With HSE06, we obtain for orthorhombic NaGaOSe [Pmc2$_{1}$] a computed smallest valence-to-conduction band separation at the same k-point of 3.48 eV.